Computed values

Crystal; Space group; Theory; Orbital moment per Fe atom (M ∥ c) [μ_B]; Fe orbital moment for magnetization along the b axis [μ_B]
FeCoP; Pnma; r²SCAN with spin–orbit coupling; 0.042; 0.039